Simulation summary

[LDA+U] ordered Hf0.5Ti0.5O2 (100) (I-4m2), 7.8 Å film: valence band maximum below the vacuum level = 7.02 eV
[HSE06@PBE] AlAsInP (11-20) (P3m1), 4.1 Å film: valence band maximum below the vacuum level = 6.08 eV
[DFT (PBE)] Br2Cl3Cs3IRb3 (010) (Cmm2), 8.7 Å film: valence band maximum below the vacuum level = 4.69 eV
[BLYP] hexagonal diamond Si (10-10) (P6_3/mmc), 16.6 Å film, hydrogen-capped: valence band maximum below the vacuum level = 4.36 eV